crystal & space group & functional & remark & energy of mixing from Cd2TaN3 and Zn2TaN3 in the C2/m structure [meV/atom] \\
\hline
ordered Zn$_{1.5}$Cd$_{0.5}$TaN$_3$ & No. 5 & HSE & doubtful: it includes the strain energy of another functional's geometry & -43.95 \\